Zn4S3Te in R3m, #160, -3% strain applied along the [0001] axis / PET-OMAD-S (machine-learned potential) / strain energy per atom 6.368 meV atom⁻¹ / axial stress under uniaxial loading (tensile positive) -3.195 GPa